Relaxed structures from a DFT study of N on P's site at the In core of the 30° Shockley partial in InP (F-43m)

They can include metastable forms and reference structures, such as a clean host or a free molecule. Learned potentials proposed many of the starting structures, and made any amorphous part.

The defect in the dipole's cell (In288NP287), relaxed in r2SCAN:
576
Lattice="22.3452 -20.4671 0.9988 21.172 20.4671 -0.9253 0 0 16.707" pbc="T T T"
P 12.992 9.823 -0.425
In 27.554 7.208 -0.257
P 27.515 9.766 -0.256
In 15.428 10.641 -0.28
In 29.908 10.64 -0.341
P 15.459 13.201 -0.255
P 17.894 6.391 -0.227
P 25.145 6.369 -0.195
In 20.315 7.227 -0.191
P 20.283 9.783 -0.206
In 22.698 10.627 -0.202
P 22.696 13.185 -0.163
In 25.103 14.032 -0.198
In 17.882 14.05 -0.177
In 25.224 3.812 -0.135
P 17.927 16.609 -0.105
P 25.125 16.589 -0.115
In 20.36 17.469 -0.067
In 15.86 0.447 0.036
In 22.948 0.412 0.026
P 13.523 -0.477 0.141
In 20.71 -2.984 0.174
In 28.051 -2.985 0.216
P 32.979 -3.744 0.309
In 13.55 -3.034 0.296
P 30.532 -7.224 0.391
In 11.177 -6.569 0.486
In 32.955 -6.316 0.48
P 11.227 -4.051 0.496
P 8.736 -7.284 0.621
In 6.342 -3.006 0.739
In 35.411 -2.946 0.829
P 6.391 -0.441 0.872
In 4.056 0.469 0.994
P 42.946 -0.44 1.094
In 40.547 0.42 1.155
P 4.405 3.004 1.247
P 35.611 -0.413 1.283
In 6.857 3.835 1.307
P 6.921 6.391 1.423
In 35.926 3.877 1.51
P 9.975 -0.636 1.633
P 35.97 6.43 1.556
In 9.358 7.211 1.618
P 11.891 2.928 1.718
P 33.522 3.121 1.689
In 31.146 7.283 1.702
P 31.131 9.83 1.731
In 11.792 10.681 1.663
In 14.299 3.839 1.842
P 14.237 6.399 1.757
P 28.77 6.362 1.821
In 16.666 7.235 1.849
P 16.648 9.793 1.82
In 26.313 10.619 1.84
In 28.842 3.795 1.874
P 21.525 6.376 1.905
In 23.939 7.219 1.894
P 23.903 9.777 1.884
In 19.069 10.637 1.878
P 19.085 13.196 1.915
P 26.303 13.178 1.877
In 21.5 14.046 1.934
P 31.269 -0.462 1.978
P 19.185 2.977 1.955
P 26.436 2.959 1.954
In 21.601 3.82 1.971
P 21.549 16.605 2.02
In 23.964 17.467 1.997
P 24.19 -0.446 2.109
In 12.244 0.416 2.143
In 19.353 0.428 2.137
In 26.595 0.404 2.069
In 21.929 -16.622 2.248
P 16.949 -0.422 2.188
P 19.523 -17.487 2.294
P 22.004 -14.063 2.335
In 24.419 -13.212 2.342
In 22.001 -6.391 2.34
P 21.948 -3.836 2.262
In 17.108 -2.977 2.303
In 24.369 -2.996 2.266
In 33.51 0.654 2.335
In 17.2 -13.195 2.396
P 24.445 -10.652 2.373
P 17.203 -10.64 2.426
In 19.612 -9.793 2.376
In 26.866 -9.807 2.419
P 19.588 -7.236 2.359
P 26.859 -7.249 2.387
In 14.754 -6.404 2.449
P 14.713 -3.845 2.411
P 29.245 -3.845 2.359
In 31.663 -2.956 2.362
In 29.283 -6.401 2.461
In 9.96 -3.103 2.479
P 31.726 -10.682 2.562
In 12.376 -9.822 2.567
P 12.358 -7.27 2.61
P 34.159 -7.212 2.6
In 7.53 -6.436 2.718
In 36.595 -6.398 2.826
P 7.554 -3.884 2.778
In 7.821 0.431 2.805
P 36.651 -3.84 2.909
In 39.097 -3.01 3.011
P 2.967 -0.44 3.099
P 39.369 -0.462 3.235
In 0.576 0.434 3.156
In 36.98 0.372 3.343
P 8.133 2.931 3.379
P 37.097 2.957 3.567
In 10.591 3.73 3.746
P 10.582 6.314 3.729
In 34.776 7.264 3.663
In 32.384 3.983 3.805
P 32.346 6.512 3.794
In 12.998 7.222 3.834
P 13.001 9.795 3.774
In 29.925 10.655 3.831
In 27.565 7.216 3.914
P 27.528 9.777 3.917
In 15.428 10.64 3.901
P 15.452 13.201 3.928
P 15.522 2.982 3.971
P 30.044 2.955 3.964
In 17.953 3.822 4.027
In 25.229 3.813 4.038
P 17.884 6.38 3.951
P 25.156 6.371 3.978
In 20.306 7.226 3.986
P 20.281 9.785 3.969
In 22.697 10.634 3.974
P 22.708 13.195 4.013
In 17.876 14.043 4.009
In 25.12 14.05 3.978
In 30.134 0.377 4.116
P 22.823 2.966 4.064
P 17.936 16.6 4.109
P 25.177 16.614 4.062
In 20.356 17.463 4.125
P 27.743 -0.458 4.204
P 20.593 -0.437 4.21
In 15.66 0.435 4.237
In 22.992 0.413 4.192
P 23.126 -17.476 4.335
In 25.547 -16.613 4.342
In 20.74 -2.989 4.35
In 18.315 -16.63 4.394
P 25.627 -14.056 4.435
In 20.796 -13.209 4.43
P 23.212 -7.242 4.437
P 18.332 -3.836 4.382
P 25.58 -3.848 4.383
In 28.001 -2.998 4.428
P 13.221 -0.431 4.369
P 18.389 -14.066 4.472
In 28.051 -13.208 4.502
P 20.814 -10.649 4.463
P 28.091 -10.646 4.519
In 16.004 -9.799 4.527
In 23.228 -9.8 4.458
P 15.979 -7.246 4.52
In 18.383 -6.392 4.451
In 25.633 -6.403 4.465
In 13.476 -2.983 4.477
P 13.605 -10.658 4.622
In 30.518 -9.794 4.631
P 30.533 -7.223 4.572
P 32.982 -3.724 4.557
In 11.114 -6.361 4.672
In 32.95 -6.307 4.66
P 11.058 -3.768 4.689
P 8.731 -7.257 4.796
In 6.423 -2.999 4.908
In 35.451 -2.969 5.008
P 6.732 -0.438 4.998
In 4.285 0.427 5.137
In 33.601 0.651 5.133
P 42.88 -0.444 5.29
In 40.491 0.429 5.368
P 4.441 2.982 5.413
P 35.847 -0.473 5.479
In 6.88 3.818 5.464
P 6.931 6.381 5.585
In 35.955 3.893 5.676
P 35.98 6.443 5.74
In 9.361 7.211 5.787
In 11.79 10.682 5.843
P 11.84 2.894 5.928
P 33.568 3.103 5.862
In 31.14 7.296 5.899
P 31.128 9.84 5.911
In 14.27 3.81 6.037
In 28.828 3.808 6.039
P 14.222 6.377 5.953
P 28.764 6.373 6.002
In 16.655 7.222 6.028
P 16.643 9.783 6
In 26.312 10.613 6.012
P 19.192 2.977 6.126
P 26.426 2.961 6.135
In 21.606 3.82 6.142
P 21.527 6.375 6.077
In 23.941 7.217 6.064
P 23.902 9.774 6.057
In 19.066 10.63 6.057
P 19.086 13.19 6.095
P 26.297 13.17 6.057
In 21.502 14.046 6.108
P 31.487 -0.391 6.196
P 21.552 16.605 6.203
In 23.967 17.476 6.163
P 16.97 -0.432 6.281
P 24.166 -0.448 6.31
In 19.368 0.426 6.268
In 26.561 0.407 6.287
In 21.92 -16.617 6.43
P 19.511 -17.48 6.474
P 22 -14.058 6.514
In 24.413 -13.199 6.521
P 24.447 -10.641 6.549
P 19.587 -7.234 6.545
In 22 -6.392 6.524
P 14.713 -3.855 6.535
P 21.948 -3.836 6.456
P 29.273 -3.82 6.547
In 17.107 -2.985 6.455
In 24.369 -2.997 6.468
In 17.209 -13.19 6.575
P 17.206 -10.634 6.612
In 19.614 -9.79 6.558
In 26.869 -9.796 6.599
P 26.87 -7.236 6.566
In 14.76 -6.411 6.606
In 29.296 -6.382 6.645
In 31.691 -2.91 6.621
In 12.103 0.408 6.565
P 31.726 -10.682 6.738
In 12.377 -9.828 6.703
P 12.361 -7.278 6.699
P 34.157 -7.212 6.778
In 7.524 -6.452 6.905
In 9.923 -3.102 6.917
In 36.591 -6.4 7.015
P 7.523 -3.904 6.998
P 36.642 -3.845 7.114
In 39.078 -2.993 7.205
P 2.999 -0.428 7.193
In 7.678 0.451 7.232
In 0.602 0.434 7.281
P 39.311 -0.443 7.457
In 36.921 0.453 7.603
P 8.089 2.971 7.582
P 9.93 -0.626 7.742
P 37.1 3.007 7.761
In 34.764 7.275 7.842
In 10.56 3.755 7.944
In 32.364 3.906 7.947
P 10.573 6.335 7.911
P 32.353 6.459 7.959
In 12.989 7.246 8.02
P 12.988 9.827 7.971
In 29.908 10.641 8.011
P 15.554 2.982 8.144
P 30.014 2.966 8.14
P 17.894 6.391 8.126
In 27.553 7.211 8.095
P 20.284 9.783 8.146
P 27.514 9.769 8.095
In 15.428 10.637 8.082
In 22.698 10.627 8.15
P 15.457 13.198 8.107
P 22.814 2.966 8.244
In 17.97 3.839 8.197
In 25.222 3.814 8.219
P 25.144 6.37 8.156
In 20.315 7.227 8.161
P 22.696 13.184 8.191
In 17.88 14.048 8.187
In 25.103 14.032 8.155
P 25.124 16.589 8.241
In 30.222 0.408 8.256
P 17.917 16.606 8.302
In 20.354 17.469 8.31
P 20.54 -0.432 8.394
P 27.811 -0.441 8.365
In 15.86 0.447 8.388
In 22.947 0.412 8.379
P 23.134 -17.476 8.504
In 25.557 -16.614 8.501
In 20.71 -2.984 8.525
P 13.522 -0.476 8.494
In 18.33 -16.62 8.583
P 25.631 -14.056 8.601
In 20.801 -13.204 8.611
P 20.823 -10.644 8.642
In 23.237 -9.794 8.639
P 23.224 -7.236 8.615
In 18.366 -6.388 8.629
In 25.644 -6.388 8.643
P 18.3 -3.83 8.56
P 25.625 -3.831 8.573
In 13.55 -3.033 8.647
In 28.065 -2.979 8.635
P 18.395 -14.059 8.654
In 28.059 -13.218 8.669
P 28.092 -10.654 8.693
In 15.987 -9.795 8.705
P 15.957 -7.237 8.701
P 13.577 -10.633 8.801
In 30.515 -9.791 8.805
P 30.53 -7.222 8.756
In 11.177 -6.568 8.838
In 32.954 -6.318 8.843
P 11.226 -4.051 8.848
P 32.97 -3.744 8.826
P 8.736 -7.283 8.973
In 6.341 -3.005 9.093
In 35.413 -2.935 9.184
P 6.391 -0.441 9.228
In 4.056 0.471 9.35
P 42.952 -0.441 9.458
In 40.556 0.42 9.524
P 35.613 -0.402 9.62
P 4.407 3.007 9.602
In 6.859 3.841 9.662
P 6.924 6.4 9.777
In 35.928 3.873 9.878
P 35.971 6.428 9.914
P 9.976 -0.635 9.986
P 33.518 3.13 10.034
In 9.36 7.223 9.974
In 11.775 10.733 10.046
P 11.892 2.928 10.073
P 14.241 6.396 10.119
In 31.146 7.286 10.054
P 31.13 9.833 10.083
In 14.301 3.837 10.198
In 28.832 3.816 10.238
P 28.765 6.378 10.178
In 16.669 7.234 10.205
In 23.939 7.22 10.246
P 16.652 9.791 10.178
P 23.904 9.777 10.236
In 19.074 10.633 10.233
In 26.314 10.621 10.192
P 26.305 13.179 10.229
P 19.184 2.977 10.307
P 26.431 2.965 10.312
In 21.599 3.821 10.322
P 21.525 6.376 10.257
P 19.088 13.191 10.273
In 21.502 14.043 10.29
P 31.314 -0.565 10.378
In 26.584 0.411 10.434
P 21.554 16.602 10.384
In 23.967 17.468 10.354
P 16.947 -0.424 10.539
P 24.181 -0.443 10.466
In 12.245 0.415 10.497
In 19.35 0.427 10.488
In 21.932 -16.62 10.607
P 21.939 -3.836 10.618
In 24.355 -2.993 10.627
P 19.525 -17.487 10.655
P 22.007 -14.061 10.691
In 24.423 -13.207 10.697
P 24.451 -10.648 10.728
In 19.611 -9.794 10.731
P 19.586 -7.237 10.713
P 26.865 -7.241 10.743
In 21.999 -6.391 10.694
In 17.105 -2.978 10.653
In 33.505 0.667 10.675
In 17.2 -13.196 10.752
P 17.203 -10.64 10.781
In 26.872 -9.8 10.774
In 14.753 -6.404 10.802
In 29.284 -6.381 10.83
P 14.71 -3.845 10.763
P 29.333 -3.83 10.768
In 9.961 -3.103 10.831
P 31.726 -10.665 10.918
In 12.376 -9.821 10.92
P 12.358 -7.269 10.963
P 34.128 -7.139 11.001
In 31.834 -3.058 11.039
In 7.532 -6.437 11.071
P 7.557 -3.884 11.13
In 36.583 -6.395 11.178
In 7.823 0.434 11.158
P 36.56 -3.84 11.302
In 39.034 -3.006 11.404
P 2.97 -0.439 11.456
In 0.58 0.437 11.517
P 39.349 -0.462 11.593
In 36.943 0.331 11.717
P 8.135 2.935 11.732
P 37.086 2.928 11.933
In 34.774 7.266 12.016
In 10.592 3.734 12.1
P 10.584 6.32 12.082
P 32.344 6.515 12.146
P 13.003 9.808 12.126
In 32.377 3.986 12.152
In 12.998 7.232 12.188
In 29.926 10.656 12.185
P 15.525 2.977 12.324
P 30.041 2.951 12.31
P 17.888 6.377 12.305
P 25.153 6.376 12.332
In 20.309 7.223 12.34
In 27.56 7.227 12.27
P 20.286 9.781 12.323
P 27.526 9.786 12.272
In 15.431 10.649 12.255
In 22.701 10.631 12.328
P 15.444 13.209 12.282
In 25.123 14.049 12.332
In 30.139 0.369 12.438
P 22.817 2.969 12.418
In 17.955 3.82 12.381
In 25.221 3.819 12.392
P 22.713 13.192 12.366
In 17.871 14.038 12.362
P 25.185 16.612 12.414
In 22.981 0.417 12.545
P 17.923 16.595 12.464
In 20.346 17.465 12.478
P 27.744 -0.461 12.554
P 20.585 -0.437 12.562
In 15.661 0.431 12.59
P 23.133 -17.471 12.692
In 25.553 -16.603 12.696
P 18.323 -3.838 12.735
P 25.575 -3.847 12.736
In 20.728 -2.989 12.702
P 13.221 -0.432 12.723
In 18.303 -16.642 12.752
P 18.385 -14.075 12.827
P 25.639 -14.044 12.789
In 20.792 -13.214 12.784
P 20.813 -10.652 12.817
In 23.228 -9.801 12.811
P 23.21 -7.243 12.791
In 18.38 -6.393 12.804
In 25.63 -6.402 12.818
In 13.477 -2.984 12.83
In 27.998 -3.007 12.778
In 28.064 -13.185 12.856
P 28.117 -10.616 12.873
In 16.003 -9.8 12.88
P 15.977 -7.247 12.873
P 30.582 -7.149 12.926
P 13.603 -10.657 12.975
In 30.548 -9.738 12.985
In 11.114 -6.36 13.025
In 32.95 -6.024 13.011
P 11.058 -3.767 13.042
N 32.963 -3.763 12.963
P 8.732 -7.257 13.15
In 35.137 -3.068 13.325
In 6.429 -2.998 13.261
P 6.736 -0.437 13.351
In 4.29 0.43 13.49
In 33.603 0.687 13.468
P 42.87 -0.443 13.643
In 40.477 0.423 13.723
P 35.772 -0.57 13.822
P 4.446 2.986 13.767
In 6.883 3.825 13.817
P 6.936 6.389 13.938
In 35.952 3.898 14.028
P 35.978 6.445 14.093
In 9.365 7.224 14.137
P 33.562 3.121 14.216
In 11.782 10.734 14.168
P 11.841 2.893 14.28
P 14.227 6.372 14.297
In 31.14 7.293 14.253
P 16.647 9.783 14.349
P 31.128 9.838 14.266
In 14.272 3.805 14.387
In 28.823 3.813 14.38
P 21.528 6.375 14.433
P 28.761 6.376 14.352
In 16.657 7.222 14.379
In 23.941 7.218 14.421
P 23.903 9.774 14.413
In 19.07 10.628 14.409
In 26.312 10.615 14.369
P 19.09 13.186 14.443
P 26.298 13.171 14.412
P 31.512 -0.447 14.479
P 19.192 2.976 14.482
P 26.422 2.965 14.484
In 21.605 3.82 14.499
In 21.504 14.043 14.459
P 21.562 16.603 14.543
In 23.974 17.477 14.511
P 16.969 -0.433 14.636
In 19.366 0.426 14.624
In 26.548 0.41 14.623
In 31.811 -2.996 14.717
P 24.155 -0.447 14.657
P 19.509 -17.485 14.829
In 21.918 -16.617 14.783
P 21.935 -3.838 14.806
In 17.105 -2.986 14.81
In 24.351 -2.997 14.811
P 22 -14.058 14.867
In 17.208 -13.19 14.928
In 24.415 -13.198 14.873
P 24.45 -10.64 14.902
In 19.613 -9.792 14.911
P 19.584 -7.235 14.898
P 26.871 -7.234 14.917
In 21.997 -6.393 14.876
P 14.712 -3.855 14.89
P 29.331 -3.816 14.855
In 12.103 0.407 14.919
P 17.205 -10.635 14.965
In 26.874 -9.794 14.95
In 14.759 -6.411 14.96
In 29.292 -6.373 14.987
P 31.731 -10.665 15.088
In 12.375 -9.827 15.056
P 12.36 -7.277 15.053
P 34.139 -7.142 15.086
In 7.526 -6.452 15.26
In 9.925 -3.102 15.272
In 36.582 -6.382 15.372
P 7.525 -3.904 15.352
P 36.56 -3.831 15.407
In 39.02 -2.993 15.526
P 3 -0.427 15.542
In 0.601 0.434 15.63
In 7.68 0.451 15.585
P 39.276 -0.445 15.802
In 36.867 0.417 15.932
P 8.09 2.971 15.934
P 9.931 -0.627 16.097
P 37.086 2.981 16.105
In 34.761 7.277 16.194
In 10.56 3.755 16.294
In 32.362 3.9 16.31
P 10.574 6.335 16.258
P 32.352 6.454 16.315
In 12.99 7.244 16.355
In 30.214 0.391 16.528
P 15.554 2.982 16.497
P 30.013 2.952 16.465
P 22.815 2.965 16.599
In 17.97 3.839 16.552
P 20.54 -0.432 16.749
P 27.803 -0.445 16.689
P 23.136 -17.476 16.855
In 18.316 -16.631 16.932
In 25.558 -16.614 16.854
P 18.3 -3.83 16.916
P 25.615 -3.837 16.899
P 18.389 -14.067 17.006
P 25.631 -14.057 16.953
In 20.796 -13.209 16.963
In 28.06 -13.219 17.023
P 28.093 -10.655 17.046
P 20.82 -10.649 16.994
In 23.234 -9.798 16.99
P 23.221 -7.239 16.967
In 18.365 -6.388 16.983
In 25.641 -6.393 16.993
In 15.986 -9.795 17.058
P 15.957 -7.237 17.055
P 13.575 -10.631 17.154
In 30.517 -9.794 17.161
